Calculations on orthorhombic C14H9I (space group Pnma, #62) (at 6 GPa) with rVV10 (remark: doubtful) yield a m_h* (harmonic average over directions) of 1.520 m_0.

With DFT (PBEsol), we obtain for monoclinic Ti3SrBa2O9 (space group Pm, #6) (remark: doubtful) a m_h* (harmonic average over directions) of 1.233 m_0.

With DFT (PBEsol), we obtain for defect chalcopyrite HgGa2Se4 (space group I-4) (+1% uniaxial strain along [001]) a m_h* (harmonic average over directions) of 0.213 m_0, an elastic strain energy of 0.219 meV per atom and an axial stress under uniaxial loading (tensile positive) of 0.307 GPa.

With rVV10, we obtain for C6H8O4 (space group P1) (+3.6% biaxial strain in the (010) plane, other dimensions held) (remark: doubtful) a m_h* (harmonic average over directions) of 5.080 m_0.

Calculations on BaCaAg2As2 (space group P-3m1) with DFT (r2SCAN) (remark: doubtful: the gap is so narrow that the bands may be inverted) yield a m_h* (harmonic average over directions) of 0.055 m_0.

Calculations on triclinic C8H8OSe2 (space group P-1, #2) (at 1 GPa) with r2SCAN+rVV10 yield a m_h* (harmonic average over directions) of 2.053 m_0.

Calculations on GeSiO4 (space group Fdd2) (-1.5% uniaxial strain along [001]) with GLLB-SC yield a m_h* (harmonic average over directions) of 2.432 m_0.

With rMS-RPBEl, we obtain for ZnIn2S2TeSe (space group P1) a m_h* (harmonic average over directions) of 0.339 m_0 and an optical transition energy (median) of 5.038 eV.